DFT results

crystal  case  functional  remark  result
SiHF adsorbed on Rh(211)  -  optB88-vdW//rev-vdW-DF2  the same calculation in rev-vdW-DF2 missed its lab check; some starts fell apart, so it may be short-lived  formation energy relative to HF(g), SiH4(g) and H2(g) -3.08 eV
C2* on Al/Rh-terminated RhAl(110)  -  rev-vdW-DF2  this method missed its lab check  formation energy relative to CH4(g) and H2(g) 3.74 eV
cyclo[CH2CH2CH2CHCHCH]* on W(110)  -  RPBE//rev-vdW-DF2  the same calculation in rev-vdW-DF2 missed its lab check  formation energy relative to CH4(g) and H2(g) 5.90 eV
cyclo[C(CH2CH3)(SiI2)CHCHCHCH] on Ru/Si-terminated RuSi(110) in the CsCl structure type  -  r2SCAN+rVV10//rev-vdW-DF2  the same calculation in rev-vdW-DF2 missed its lab check  formation energy w.r.t. CH4(g) + SiH4(g) + HI(g) + H2(g) 3.86 eV
atomic O adsorbed on Mo/N-terminated β-Mo2N(001)  -  RPBE//rev-vdW-DF2  the same calculation in rev-vdW-DF2 missed its lab check  formation energy relative to H2O(g) and H2(g) -0.46 eV
F occupying the oxygen site in a-In2O3  at an O site originally bonded to In at 2.17 Å, In at 2.18 Å, In at 2.29 Å, In at 2.37 Å, Fermi level at the conduction band minimum, against ½F2 and ½O2  DFT-r2SCAN  a learned potential made the glass; not checked against measurements; one site in one model  formation energy in charge state +1 -2.33 eV
HfNBr2* on Hf/N-terminated HfN(100)  -  RPBE//rev-vdW-DF2  the same calculation in rev-vdW-DF2 missed its lab check; the program warned about an electronic state  E_form using solid Hf and HBr, NH3 and H2 gases as references -4.38 eV
N on O's site in amorphous InGaZnO4  at an O site originally bonded to Ga at 1.89 Å, Zn at 2.02 Å, In at 2.18 Å, Fermi level at the conduction band minimum, against ½N2 and ½O2  HSE06 (relaxed in HSE06)  a learned potential made the glass; not checked against measurements, and a related check on crystals missed; one site in one model  formation energy in charge state +1 5.87 eV; formation energy in charge state 0 4.52 eV; formation energy in charge state -1 3.58 eV